Computed values

Formula & Case & Theory & Remark & Mean size of the quadrupole coupling C_Q of ⁷¹Ga, highest of 8 quenched samples [MHz] & 1σ scatter of the mean absolute C_Q = e²qQ/h of ⁷¹Ga over 8 quenched samples [MHz] \\
\hline
indium gallium oxide (amorphous, 2 In per 1 Ga) & pristine structure & HSE06 on r2SCAN geometries & such values missed their lab check; a learned potential made the glass & 20.0 & 1.5 \\